Formula; System; Method; Isotropic ¹⁴N hfcc [MHz]; Dipolar hyperfine coupling T of ¹⁴N (A∥ = A_iso + 2T) [MHz]; Quadrupolar coupling constant CQ for nitrogen-14 [MHz]; N↑ − N↓ in the atom's Voronoi cell [electrons]
2H-aluminum nitride; beryllium-on-aluminum substitution adjacent to a beryllium-on-aluminum substitution, charge -1, spin 1/2, about Cs symmetry, nucleus: N with 4 Al at 1.88 to 1.91 Å, 2.89 Å from the atom with the most spin, mean of 2 alike; PBEsol on HSE06 geometries; 2.53; 2.12; 0.17; 0.039